First-principles data

InGaZnO₄ in the amorphous phase, O atom (bonded to 1 Ga and 2 Zn; 2.86 Å from the defect) at an O vacancy holding one H (charge -1; as H on metal; the missing O was bonded to 1 In, 1 Ga and 1 Zn; nearest metals Ga at 1.4 Å, In at 1.7 Å, Zn at 2.2 Å, Zn at 3.3 Å and In at 3.5 Å) by LAK on r2SCAN geometries (remark: such values missed their lab check; a learned potential made the glass; metals trap two of the electrons, and in HSE06 such forms are almost never as stable as charge +1) → electric quadrupole coupling constant C_Q of the O-17 nucleus 5.35 MHz